PBE+D3(BJ) gives Mg2Zn3O5 (Imm2) (-2% uniaxial strain along [100]) (remark: doubtful) a directionally averaged hole effective mass (harmonic mean) of 1.165 m₀.